Simulation summary

* DyAlCO (R-3m, #166): r2SCAN+rVV10 formation energy -1.86 eV/atom
* Ba8In8O19 (Cm, #8): r2SCANh formation energy -2.28 eV/atom
* Ag2CdGeTe2S2 (C2, #5): DFT (r2SCAN) formation energy -0.31 eV/atom
* zircon-type BiVO4: DFT (r2SCAN) formation energy -2.12 eV/atom
* Li7TaO6 (R3, #146): DFT (r2SCAN) formation energy -2.38 eV/atom
* monoclinic AgO: r2SCANh formation energy -0.08 eV/atom; vs measured: formation enthalpy -5.8 kcal/mol for Ag2O2 (298 K)
* Sn3Te2Se (P-3m1, #164): r2SCAN+rVV10 formation energy -0.33 eV/atom
* Sm2Fe15Al2N3 (R-3m, #166): DFT (r2SCAN) formation energy -0.32 eV/atom
* Ce6PaO12 (R-3, #148): DFT (r2SCAN) formation energy -3.81 eV/atom
* SbF3 (Ama2): r2SCAN+D4 formation energy -2.50 eV/atom; vs measured: formation enthalpy -216.6 kcal/mol (298 K)
* NbV2P (P42/n, #86): DFT (r2SCAN) formation energy -0.69 eV/atom
* Bi2SiO5 (Cmc21), no spin: DFT (r2SCAN) formation energy -1.99 eV/atom